DFT results

formula; symmetry; system; theory; remark; electron band mass [m0]
half-Heusler TiNiGe; F4̄3m, cubic; -; r²SCAN; -; 0.94
Sn₄GeS₅Se₅; Cm, monoclinic; -; HISS+SOC; -; 0.45
HgZnSe2; Cm; -; r²SCAN; -; 0.04
Ca₉Te₂SeC₉; P6̄2m, hexagonal; -; GGA-PBEsol; -; 1.15
Tl₂CSe₂S; Cc, monoclinic; -; r²SCAN; doubtful; 1.47
Sr₈N₄O; F4̄3m, cubic; -; rSCAN; -; 0.77
gallium aluminum sulfide GaAlS₃; Cmc2₁, orthorhombic; sheet, 2-layer; PBEsol+D3; -; 0.32
C2N2H5Cl; Cmc21; -; rVV10; -; 2.27
RhTeBr; C2/m, monoclinic; sheet, layer count 1; LDA; -; 0.37
Sr₂TeH₂; I4/mmm, tetragonal; -; r²SCAN; doubtful; 0.42
chalcopyrite BeGeAs₂; -; -; LDA; -; 0.31
ScNbCo2Sb2; Pmn21; -; GGA-PBEsol; -; 1.32